Computed values

* amorphous HfO2 with 6.7 OH per nm², reaction Hf(NMe2)4 → HfC8H24N4(H)* (in which the surface's O-H bond parts, with what it took from the surface in brackets; Hf(NMe2)4 = tetrakis(dimethylamido)hafnium) at a full inhibitor layer of imidazole (bound by imidazole + OH* → C3H3N2* + H2O; 3.3 per nm²), less one molecule per cell,, 1.19 nm² cell, gas at 10 Pa: transition-state theory on ωB97M-V//r2SCAN+rVV10 (remark: not checked against measurements; from a constrained structure, not a true saddle; one patch of a glass that a learned potential made; with estimated vibrations) log10 of the rate constant from the adsorbed state in s⁻¹ at 250 °C 11.7
* bare Cu(111), reaction Hf(NMe2)4 → C8H23HfN4* + H* (by C-H scission; Hf(NMe2)4 = tetrakis(dimethylamido)hafnium) at a full inhibitor layer of butanoic acid (bound by nPrCOOH → C4H7O2* + ½ H2; 6.1 per nm²), 1.48 nm² cell, gas at 10 Pa: transition-state theory on optB88-vdW//r2SCAN+rVV10 (remark: not checked against measurements; a surface atom is drawn up, over an unknown barrier; from a constrained structure, not a true saddle; with estimated vibrations) log10 of the rate constant from the adsorbed state in s⁻¹ at 250 °C -24.8
* clean TiN(100) surface, reaction ZrCp(NMe2)3 → Zr(C5H5)(NMe2)2* + NMe2* (ZrCp(NMe2)3 = (cyclopentadienyl)tris(dimethylamido)zirconium) at a full inhibitor layer of butanethiol (bound by BuSH → C4H9S* + ½ H2; 5.6 per nm²), less one molecule per cell,, 1.78 nm² supercell, gas pressure 10 Pa: transition-state theory on optB88-vdW//r2SCAN+rVV10 (remark: not checked against measurements; from a constrained structure, not a true saddle; its electronic state is in doubt; the inhibitors move aside, over an unknown barrier; the reference layer relaxed to a lower form; with estimated vibrations) log10 of the rate constant from the adsorbed state in s⁻¹ at 250 °C -45.8
* wurtzite CoO(0001) with 5.7 bridging OH per nm² (a model of cobalt's native oxide), carrying the product of Ru(dmbd)(CO)3 → Ru(dmbd)(CO)2* + CO, reaction Ru(dmbd)(CO)2* + H2 → Ru(dmbd)(CO)(H2)* + CO, 1.40 nm² supercell, gas pressure 10 Pa: transition-state theory on optB88-vdW//r2SCAN+rVV10 (remark: not checked against measurements; a higher saddle may lie on the way; a lower path may exist; other bonds change too; the ligand could probably leave far faster unaided; this method nearly closes the oxide's gap; with estimated vibrations) log10 of the rate constant from the adsorbed state in s⁻¹ at 250 °C 2.0
* bare Ru(0001) surface, reaction HfCp(NMe2)3 → Hf(C5H5)(NMe2)2* + NMe2* (HfCp(NMe2)3 = (cyclopentadienyl)tris(dimethylamido)hafnium) at a full inhibitor layer of butyltrihydroxysilane (bound by Si(nBu)(OH)3 → SiC4H11O3* + ½ H2; 5.1 per nm²), less one molecule per cell,, 1.57 nm² supercell, gas pressure 10 Pa: transition-state theory on optB88-vdW//r2SCAN+rVV10 (remark: not checked against measurements; from a constrained structure, not a true saddle; the reference layer relaxed to a lower form; with estimated vibrations) log10 of the rate constant from the adsorbed state in s⁻¹ at 250 °C -42.6
* amorphous Al2O3 with 7.2 OH per nm², reaction O-H* + Ru(EtCp)(dmpd) → O-Ru(dmpd)* + EtCpH (Ru(EtCp)(dmpd) = (2,4-dimethylpentadienyl)(ethylcyclopentadienyl)ruthenium), 1.11 nm² cell, gas at 10 Pa: transition-state theory on optB88-vdW//r2SCAN+rVV10 (remark: r2SCAN+rVV10 missed its lab check on sticking probabilities; crowded by its periodic images; one patch of a glass that a learned potential made; the slab has a lower form) log10 of the rate constant from the adsorbed state in s⁻¹ at 250 °C -1.7
* amorphous SiO2 with 4.1 OH per nm², reaction Ru(tmm)(CO)3 → Ru(tmm)(CO)2* + CO (Ru(tmm)(CO)3 = tricarbonyl(trimethylenemethane)ruthenium) at a full inhibitor layer of phenylphosphonic acid (bound by PhPO3H2 + OH* → PC6H6O3* + H2O; 3.4 per nm²), less one molecule per cell,, 1.45 nm² cell, gas at 10 Pa: transition-state theory on HSE06-D3(BJ)//r2SCAN+rVV10 (remark: not checked against measurements; a higher saddle may lie on the way; an upper limit; from a constrained structure, not a true saddle; one patch of a glass that a learned potential made; the constraint may raise the top; the slab has a lower form; with estimated vibrations) log10 of the rate constant from the adsorbed state in s⁻¹ at 250 °C -19.8
* bare Mo(110), reaction MoO2Cl2 → MoO2Cl* + Cl* at a full inhibitor layer of iodoethane (bound by EtI → C2H5* + I*; 2.6 per nm²), 1.54 nm² cell, gas at 10 Pa: transition-state theory on optB88-vdW//r2SCAN+rVV10 (remark: not checked against measurements; a higher saddle may lie on the way; from a constrained structure, not a true saddle; the inhibitors move aside, over an unknown barrier; with estimated vibrations) log10 of the rate constant from the adsorbed state in s⁻¹ at 400 °C 12.1, lg(k_rev/s⁻¹), T = 400 °C 8.2, log10 of the reactive uptake coefficient at 400 °C 0.0
* bare W(110) surface, reaction [C6H5N]H* + SiH3(NiPr2) → [C6H5N]SiH3* + HNiPr2 (SiH3(NiPr2) = (diisopropylamino)silane) at a full inhibitor layer of aniline (bound by aniline → C6H6N* + ½ H2; 2.7 per nm²), 1.48 nm² supercell, gas pressure 10 Pa: transition-state theory on optB88-vdW//r2SCAN+rVV10 (remark: not checked against measurements; an unconfirmed saddle; other bonds change too; the true top may be higher; with estimated vibrations) log10 of the rate constant from the adsorbed state in s⁻¹ at 250 °C 6.4
* amorphous MoO₃ with 4.1 OH/nm² (model of the native oxide on Mo), reaction MoCp2H2 → MoH(C5H5)2* + H* (MoCp2H2 = bis(cyclopentadienyl)dihydridomolybdenum), 1.46 nm² supercell, gas pressure 10 Pa: transition-state theory on rev-vdW-DF2//r2SCAN+rVV10 (remark: this method missed its lab check on sticking probabilities; one patch of a glass that a learned potential made; the path was followed in a higher electronic state) log10 of the rate constant from the adsorbed state in s⁻¹ at 250 °C 5.1
* bare C54-TiSi₂(001) slab, reaction RuCpEt(CO)2 → C9H9O2Ru* + H* (by C-H scission; RuCpEt(CO)2 = dicarbonyl(cyclopentadienyl)(ethyl)ruthenium), 1.57 nm² supercell, gas pressure 10 Pa: transition-state theory on r2SCAN+rVV10 (remark: this method missed its lab check on sticking probabilities; a bond of the adsorbed molecule is much longer than in the gas; includes a rearrangement of the surface; the slab has a lower form) log10 of the rate constant from the adsorbed state in s⁻¹ at 250 °C 5.7
* Si(100)-(2×1), with one H on each dimer atom, reaction NiCp2 → NiC10H10* (in which the surface's Si-Si bond parts; NiCp2 = bis(cyclopentadienyl)nickel), 1.18 nm² cell, gas at 10 Pa: transition-state theory on HSE06-D3(BJ)//r2SCAN+rVV10 (remark: r2SCAN+rVV10 missed its lab check on sticking probabilities; a spin crossing wasn't calculated; its electronic state is in doubt; with estimated vibrations) log10 of the rate constant from the adsorbed state in s⁻¹ at 250 °C -8.3
* a-Si₃N₄ with 4.3 NH₂/nm² and 4.3 NH/nm², reaction N-H* + MoCp2H2 → N-MoH2(C5H5)* + CpH (MoCp2H2 = bis(cyclopentadienyl)dihydridomolybdenum) at a full inhibitor layer of acetic acid (bound by AcOH + NH2* → C2H3O2* + NH3; 4.3 per nm²), less one molecule per cell,, 1.16 nm² supercell, gas pressure 10 Pa: transition-state theory on HSE06-D3(BJ)//r2SCAN+rVV10 (remark: not checked against measurements; its edge-sharing tetrahedra may be unusually reactive; one patch of a glass that a learned potential made; the slab has a lower form; with estimated vibrations) log10 of the rate constant from the adsorbed state in s⁻¹ at 250 °C -23.3